LDA run on MnZn (Pm3̄m, No. 221) finished: magnetic moment per atom = 1.3 μ_B/atom